{"formula": "TiCuSb", "sg": "F-43m, #216", "xc": "r2SCAN+rVV10", "energy of formation [eV/atom]": -0.13}
{"formula": "half-Heusler LiMgBi", "sg": "F-43m, #216", "xc": "HSE", "energy of formation [eV/atom]": -0.53}
{"formula": "ScPd6In", "sg": "Fm-3m, #225", "xc": "r²SCAN", "energy of formation [eV/atom]": -0.67}
{"formula": "CuBe3", "sg": "P63/mmc", "xc": "GGA-PBE", "energy of formation [eV/atom]": -0.06}